{"formula": "tetragonal ordered MgHf₀.₅Zr₁.₅In₃", "sg": "I4mm, no. 107", "xc": "optB86b-vdW", "remark": "doubtful: it includes the strain energy of another functional's geometry", "ΔH_mix relative to MgHf₂In₃ (P4/mmm) and MgZr₂In₃ (P4/mmm) [meV/atom]": -0.060}